r2SCAN with spin–orbit coupling run on tetragonal Fe5B3 [I4/mcm] finished: MAE per unit volume = -0.20 MJ/m³, magnetocrystalline anisotropy energy = -0.018 meV per magnetic atom
r2SCAN run on melt-quenched amorphous InGaZnO4, copper substituting for indium, averaged over sites, Fermi level at the valence band maximum, referenced to fcc Cu and tetragonal In (remark: the same calculation in HSE06 failed its lab check; a learned potential made the glass) finished: E_f (q = 0) = 3.30 eV, E_f (q = -1) = 4.12 eV, E_f (q = -2) = 6.65 eV